crystal; system; method; remark; calculated mean energy of the Sn p level in the gap (above the valence band edge) [eV]; calculated bottom of the Sn p level in the gap (above the valence band edge) [eV]; calculated top of the Sn p level in the gap (above the valence band edge) [eV]; electron occupancy of the Sn p-derived defect level in the gap [%]; share on Sn of the Sn p level in the gap [%]
4H-SiC (P63mc) with Sn on 2.08% of the C sites (1.0×10²¹ cm⁻³); periodic array of neutral dopants, site beside 4 Si (hexagonal), at the undoped r2SCAN lattice, site symmetry 3m, no spin-orbit coupling; HSE06 on r2SCAN geometries; "not checked against measurements; another form is close in energy, and other methods may prefer it; the valence band edge is ill-defined"; 0.66; 0.52; 0.81; 100; 33